{"compound": "Au1 Pd1 Sn8", "space_group": "C222, No. 21", "method": "TPSS", "density of states N(E) averaged over approximately EF ± 0.4 eV [states/eV per atom]": 0.449}
{"compound": "1T-lithium titanium disulfide", "method": "optB88-vdW", "density of states N(E) averaged over approximately EF ± 0.4 eV [states/eV per atom]": 0.458}
{"compound": "hexagonal Laves phase zirconium dialuminide", "system": "neutral aluminum vacancy (site 2 of 2), simulation box of 36 atoms", "method": "optB88-vdW", "density of states N(E) averaged over approximately EF ± 0.4 eV [states/eV per atom]": 0.524}
{"compound": "InFeO3", "space_group": "P63/mmc", "system": "neutral O vacancy (3-fold site), 30-atom cell", "method": "DFT-LDA", "density of states N(E) averaged over approximately EF ± 0.4 eV [states/eV per atom]": 0.507, "electron spin polarization in an energy window around EF [%]": -71.70, "net magnetic moment of the simulation cell (spin only) [Bohr magnetons]": 14.99, "largest local spin magnetic moment μ_spin [Bohr magnetons]": 2.249}
{"compound": "Ta2WMoS8", "space_group": "Pmm2", "system": "neutral S vacancy (next to 1 Mo and 2 Ta), 24-atom cell", "method": "r²SCAN+D3(BJ)", "density of states N(E) averaged over approximately EF ± 0.4 eV [states/eV per atom]": 0.327}
{"compound": "CSi3", "space_group": "P-4m2", "system": "neutral C vacancy, 32-atom cell", "method": "GFN1-xTB (tight binding)", "density of states N(E) averaged over approximately EF ± 0.4 eV [states/eV per atom]": 0.269}
{"compound": "Hf1 N4 Ti3", "space_group": "C2/m, No. 12", "system": "neutral hafnium on the titanium site (site 1 of 2), simulation box of 32 atoms", "method": "r2SCAN meta-GGA", "density of states N(E) averaged over approximately EF ± 0.4 eV [states/eV per atom]": 0.383}
{"compound": "Hf3 N5 Zr2", "space_group": "Immm, No. 71", "system": "carbon substituting for nitrogen (site 3 of 3), doped with 20% carbon", "method": "rev-vdW-DF2", "density of states N(E) averaged over approximately EF ± 0.4 eV [states/eV per atom]": 0.281}
{"compound": "Hf1 Sb6 Sr1", "space_group": "P4/mmm, No. 123", "method": "DFT (PBEsol)", "density of states N(E) averaged over approximately EF ± 0.4 eV [states/eV per atom]": 0.617}
{"compound": "Mo1 Ta1 W1", "space_group": "I4mm, No. 107", "system": "niobium substituting for tungsten, doped with 11.1% niobium", "method": "r2SCAN meta-GGA", "density of states N(E) averaged over approximately EF ± 0.4 eV [states/eV per atom]": 0.440}
{"compound": "Lu3 S4 Sc1", "space_group": "Pm-3m, No. 221", "method": "r2SCAN meta-GGA", "density of states N(E) averaged over approximately EF ± 0.4 eV [states/eV per atom]": 0.428, "maximum zone-centre vibrational frequency of the computational cell [cm-1]": 311.5, "mixing energy relative to ScS and LuS in the Fm-3m structure [meV per atom]": 1.550}
{"compound": "HfTi5N6", "space_group": "P2/m", "method": "LAK", "density of states N(E) averaged over approximately EF ± 0.4 eV [states/eV per atom]": 0.413}